We ran ωB97M-V//r2SCAN+rVV10 on the reaction O-[C4H12NSi]* + Ru(dmpd)2 → O-Ru(dmpd)* + [C4H12NSi]dmpd (Ru(dmpd)2 = bis(2,4-dimethylpentadienyl)ruthenium) at a full inhibitor layer of bis(dimethylamino)dimethylsilane (bound by SiMe2(NMe2)2 + H* → SiC4H12N* + C2H7N; 2.1 per nm²), less one molecule per cell, on amorphous SiO2 with 4.1 OH per nm² (1.45 nm² cell) (remark: not checked against measurements; from a constrained structure, not a true saddle; one patch of a glass that a learned potential made; the reference layer relaxed to a lower form; the slab has a lower form) and found that its transition-state energy (relative to the separated reactants) is 3.74 eV and its activation barrier (from the adsorbed state) is 4.63 eV.

We ran rev-vdW-DF2//r2SCAN+rVV10 on the reaction [C2H5O]* + HfCl4 → Cl* + [C2H5O]HfCl3 at a full inhibitor layer of ethanol (bound by EtOH + OH* → C2H5O* + H2O; 5.9 per nm²), less one molecule per cell, on amorphous HfO2 with 6.7 OH/nm² (1.19 nm² cell) (remark: not checked against measurements; from a constrained structure, not a true saddle; one patch of a glass that a learned potential made; the top may be a constrained point on the way into the layer) and found that its transition-state energy (relative to the separated reactants) is -0.33 eV.

When the reaction SiCl4 → SiCl3* + Cl* on amorphous Al2O3 with 7.2 OH/nm² (1.11 nm² cell) is calculated with ωB97M-V//r2SCAN+rVV10 (remark: r2SCAN+rVV10 missed its lab check on barriers; a higher saddle may lie on the way; one patch of a glass that a learned potential made; other bonds change too; the slab has a lower form), the transition-state energy (relative to the separated reactants) is -0.86 eV.

We ran rev-vdW-DF2//r2SCAN+rVV10 on the reaction Ru(tmm)(CO)3 → C7H5O3Ru* + H* (by C-H scission; Ru(tmm)(CO)3 = tricarbonyl(trimethylenemethane)ruthenium) at a full inhibitor layer of butanethiol (bound by BuSH → C4H9S* + ½ H2; 5.7 per nm²) on bare Ru(0001) (1.57 nm² cell) (remark: not checked against measurements; from a constrained structure, not a true saddle; the inhibitors move aside, over an unknown barrier) and found that its transition-state energy (relative to the separated reactants) is 4.75 eV, its activation barrier (from the adsorbed state) is 5.05 eV and its shift of the transition-state energy by the inhibitor (inhibited less uninhibited surface, each at its best site) is 7.78 eV.

When the reaction Zr(NMe2)4 → C8H23N4Zr* + H* (by C-H scission; Zr(NMe2)4 = tetrakis(dimethylamido)zirconium) at a full inhibitor layer of acetylacetone (enol) (bound by Hacac → C5H7O2* + ½ H2; 2.7 per nm²) on bare W(110) surface (1.48 nm² cell) is calculated with r2SCAN+rVV10 (remark: not checked against measurements; an unconfirmed saddle), the transition-state energy (relative to the separated reactants) is 1.25 eV, the activation barrier (from the adsorbed state) is 2.03 eV and the shift of the transition-state energy by the inhibitor (inhibited less uninhibited surface, each at its best site) is 5.03 eV.

We ran optB88-vdW//r2SCAN+rVV10 on the reaction RuO4 → RuO3* + O* at a full inhibitor layer of diethyl sulfide (bound by Et2S → C4H9S* + ½ H2; 2.7 per nm²) on bare Cu(111) surface (1.48 nm² cell) (remark: not checked against measurements; from a constrained structure, not a true saddle; the inhibitors move aside, over an unknown barrier) and found that its transition-state energy (relative to the separated reactants) is -2.04 eV, its activation barrier (from the adsorbed state) is 0.71 eV and its shift of the transition-state energy by the inhibitor (inhibited less uninhibited surface, each at its best site) is -0.14 eV.

When the reaction [C5H13O2Si]* + Ru(tmm)(CO)3 → [C5H13O2Si]Ru(tmm)(CO)2* + CO (Ru(tmm)(CO)3 = tricarbonyl(trimethylenemethane)ruthenium) at a full inhibitor layer of trimethoxy(propyl)silane (bound by Si(nPr)(OMe)3 + H* → SiC5H13O2* + CH4O; 2.3 per nm²) on hydroxylated m-ZrO2(-111) slab carrying 4.5 bridging OH per nm² (1.33 nm² cell) is calculated with ωB97M-V//r2SCAN+rVV10 (remark: not checked against measurements; from a constrained structure, not a true saddle), the transition-state energy (relative to the separated reactants) is 3.79 eV and the activation barrier (from the adsorbed state) is 4.35 eV.

When the reaction N-H* + MoO2Cl2 → N-MoO2Cl* + HCl at a full inhibitor layer of acetic acid (bound by AcOH + NH2* → C2H3O2* + NH3; 4.3 per nm²) on a-Si3N4 with an areal density of 4.3 per nm² for NH2 and 4.3 per nm² for NH (1.16 nm² cell) is calculated with ωB97M-V//r2SCAN+rVV10 (remark: not checked against measurements; its edge-sharing tetrahedra may be unusually reactive; one patch of a glass that a learned potential made; the slab has a lower form), the transition-state energy (relative to the separated reactants) is 0.54 eV, the activation barrier (from the adsorbed state) is 1.62 eV, the reaction energy (from the separated reactants to the adsorbed products) is -0.30 eV and the reaction energy (from the separated reactants to the separated products) is 0.03 eV.

We ran ωB97M-V//r2SCAN+rVV10 on the reaction Ge2H6 → GeH2(GeH3)* + H* on Si0.5Ge0.5(100)-(2×1), with one Cl on each dimer atom (1.22 nm² cell) (remark: r2SCAN+rVV10 missed its lab check on barriers; one random arrangement of the alloy) and found that its transition-state energy (relative to the separated reactants) is 1.60 eV.

When the reaction Si-C + H2 → Si-H + H-C of one molecule with one Si-C bond in H-containing amorphous SiBCN (8 at.% H, simulated as Si28B24N54C8H10) (at one 1.77 Å bond picked for a low transition state and for a low product, with the attacked Si bonded to 2 N and 1 C, and the leaving C to 1 B and 2 Si at angles of 110° and 117° to the bond) is calculated with r2SCAN+rVV10 (remark: barely checked against measurements; the glass is a bond-switching model; other bonds change too; this glass's gap and easiest reactions may be those of defects; probably about 0.2 eV too low, to judge by coupled cluster on molecules; the attacked bond doesn't fully break), the transition-state energy (relative to the free gas and the empty glass) is 0.81 eV and the activation barrier (from the molecule's lowest state beside the bond) is 0.95 eV.

We ran rev-vdW-DF2//r2SCAN+rVV10 on the reaction MoO2Cl2 → MoO2Cl* + Cl* at a full inhibitor layer of ethanethiol (bound by EtSH → C2H5S* + ½ H2; 5.9 per nm²) on bare Mo(110) surface (1.54 nm² cell) (remark: not checked against measurements; the top may be a constrained point on the way into the layer) and found that its transition-state energy (relative to the separated reactants) is 0.16 eV.

We ran rev-vdW-DF2 on r2SCAN+rVV10 geometries on the reaction Si-H + HF → Si-F + H2 of one molecule with one Si-H bond in a-Si:H with 10 at.% H (H12Si108 model) (at one 1.5 Å bond picked for a low product, with the attacked Si bonded to 1 H and 3 Si, and the leaving H to 1 Si) (remark: barely checked against measurements; a learned potential made the glass; some cells of the glass have a lower form; probably about 0.2 eV too low, to judge by coupled cluster on molecules) and found that its transition-state energy (relative to the free gas and the empty glass) is 0.98 eV.

When the reaction Ru(dmbd)(CO)3 → Ru(dmbd)(CO)2* + CO* (Ru(dmbd)(CO)3 = tricarbonyl(2,3-dimethylbutadiene)ruthenium) at a full inhibitor layer of butanethiol (bound by BuSH → C4H9S* + ½ H2; 5.6 per nm²), less one molecule per cell, on clean TiN (100) facet (1.78 nm² cell) is calculated with rev-vdW-DF2//r2SCAN+rVV10 (remark: not checked against measurements; a spectator ligand has slipped on or left its metal; from a constrained structure, not a true saddle; other bonds change too; the inhibitors move aside, over an unknown barrier; the reference layer relaxed to a lower form), the transition-state energy (relative to the separated reactants) is 2.60 eV and the shift of the transition-state energy by the inhibitor (inhibited less uninhibited surface, each at its best site) is 3.16 eV.

When the reaction Si-C + H2 → Si-H + H-C of one molecule with one Si-C bond in H-free amorphous silicon oxycarbide with 9 at.% C (Si42C10O64 model) (at one 1.92 Å bond picked as typical, with the attacked Si bonded to 2 O and 2 C, and the leaving C to 4 Si at angles of 100°, 110° and 113° to the bond) is calculated with r2SCAN on r2SCAN+rVV10 geometries (remark: barely checked against measurements; the glass is a bond-switching model; other bonds change too; probably about 0.2 eV too low, to judge by coupled cluster on molecules), the transition-state energy (relative to the free gas and the empty glass) is 3.13 eV and the activation barrier (from the molecule's lowest state beside the bond) is 1.57 eV.